r²SCAN+rVV10 predicts that the reaction Si-O + HBr → Si-Br + H-O of one molecule with one Si-O bond in a-MgSiO3 (at one 1.64 Å bond picked for a low transition state, with the attacked Si bonded to 4 O, and the leaving O to 2 Si and 1 Mg at angles of 124° and 130° to the bond, with the molecule beside it, before it reacts) (remark: a learned potential made the glass; other bonds change too) has a distance from the attacked Si to the leaving O of 1.66 Å, a distance from the attacked Si to the molecule's Br of 3.15 Å, a distance from the molecule's Br to the transferred H of 1.74 Å and a distance from the leaving O to the transferred H of 4.53 Å. LAK on r²SCAN geometries predicts that an O atom (bonded to 3 In and 1 Zn; 3.45 Å from the defect) at an O vacancy (charge +2; the missing O was bonded to 2 In and 1 Zn; nearest metals Zn at 1.7 Å, In at 2.5 Å, In at 2.6 Å, In at 3.4 Å and In at 3.5 Å) in amorphous In-Ga-Zn oxide (In:Ga:Zn = 10:1:1) (remark: such values missed their lab check; a learned potential made the glass) has a quadrupole coupling C_Q of ¹⁷O of 1.67 MHz. HSE06 on r²SCAN+rVV10 geometries gives polar orthorhombic (Pca21) ZrO2 with Ga on 12.5% of the cation sites and compensating vacancies on 3.12% of the O sites (epitaxially strained to the (001) plane of the polar phase at 0% biaxial strain, in its own lowest-energy orientation, single Zr28Ga4O62 SQS) (remark: not checked against measurements; the polar phase is strongly distorted; the best-oriented polar phase is strongly distorted) a highest filled level relative to the polar Pca21 film's (aligned at the anions) of 0.00 eV and a lowest empty level relative to the polar Pca21 film's (aligned at the anions) of 0.00 eV. HSE06 at r²SCAN's lattice predicts that the Hf–Si complex (Hf_{Y}–Si_{Y}) in cubic yttria (space group Ia-3) (defect charge -2, C1 point symmetry) has a mean distance from Si to 2 O neighbours (for the defect's Si) of 1.785 Å. RPBE//rev-vdW-DF2 predicts that the elementary step C2H5* + O* → C2H4* + OH* on Rh(100) (remark: not checked against measurements) has a reaction energy (each species adsorbed separately) of -0.48 eV. DFT (r2SCAN) predicts that an O atom (bonded to 3 Ga; 3.99 Å from the defect) at an O vacancy (charge +2; the missing O was bonded to 1 In, 1 Ga and 1 Zn; nearest metals Zn at 2.2 Å, In at 2.4 Å, Ga at 2.7 Å, Ga at 3.2 Å and Ga at 3.8 Å) in amorphous mixed oxide of indium, gallium and zinc in the atomic proportions 1:4:1 (remark: such values missed their lab check; a learned potential made the glass) has a quadrupole coupling C_Q of ¹⁷O of 4.78 MHz and a field-gradient asymmetry η of 0.45. RPBE predicts that a Si dangling bond (backed by three Si, a centre of the Pb family) near the interface of SiO2-covered Si(110) capped with HfO2 (0.8 Å into the Si from interface 4, the lower (110) face of Si against SiO2, total charge 0, reaction: Si• + H2 → Si-H + H) (remark: one path at one site in one model; the released atom ends up bonded, not free; the same calculation in HSE06 missed its lab check) has a forward barrier of 0.49 eV, a reverse barrier of 0.49 eV and a reaction energy (final less initial state) of 0.00 eV. optB86b-vdW on r²SCAN geometries predicts that a Ga interstitial defect in WSi2 (tungsten disilicide) (space group I4/mmm) (remark: not checked against measurements; may not be converged with the cell's size; a lower, disordered structure isn't counted; it pushes an atom of Si off its site) has a solution energy (against bulk Ga) of 6.14 eV. ωB97X-D3(BJ) predicts that gaseous YCl3(py)⁺ (doublet, cation of: trichloro(pyridine)yttrium) has a highest Hirshfeld spin population on one Cl atom of 0.50 and a Hirshfeld spin population on the pyridine ligand of 0.00. r²SCAN+rVV10 predicts that the reaction O-H* + La(iPrCp)3 → O-La(iPrCp)2* + iPrCpH (first ligand exchange) on hydroxylated (0001) slab of hexagonal La2O3 bearing 10.0 OH per square nanometer of surface (in-plane supercell area 1.20 nm²) (remark: not checked against measurements) has an adsorption energy before reaction (negative if bound) of -2.22 eV, a reaction energy (from the separated reactants to the separated products) of -0.98 eV, a reaction energy (from the separated reactants to the separated products, at the best site found) of -1.30 eV, a reaction energy (from the separated reactants to the adsorbed products, before desorption) of -1.71 eV and a desorption energy of the gaseous product of 0.73 eV. optB88-vdW on rev-vdW-DF2 geometries gives an ordered monolayer of the thiol C12H26S (R-SH → RS* + H*, R = dodecyl, H* on a surface anion) on pristine α-Al2O3(1-102) (remark: not checked against measurements; a small difference, which magnifies errors) a reaction energy per added molecule (on going from 2.74 to 4.11 per nm², negative if favourable) of -3.3 eV. r²SCAN+rVV10 gives the band of the twist of GeH2 bonded to two Ge (one mode per cell) at the reacting site after the step Ge2H6(g) → Ge2H5* + H* (at neighbouring atoms of two dimers in one row (bare Si and bare Ge)) on clean, 2×1-reconstructed (001) face of silicon (2.4 nm² per periodic cell) (remark: the product may have lower forms) a harmonic wavenumber of 607 cm-1 and a harmonic wavenumber with D in place of H of 434 cm-1.